PtNi2Co3 (#123), using the PtNi2Al3 cell parameters by GGA-PBEsol (remark: without LO-TO splitting) => highest Γ-point phonon frequency 205 cm-1